Simulation summary

[rVV10] ordered VTe0.5Se1.5 in P-3m1 (remark: doubtful: the cell and its end members may not have kept one structure): enthalpy of mixing ΔH_mix from the P-3m1 end members VTe2 and VSe2 = 1.837 meV/atom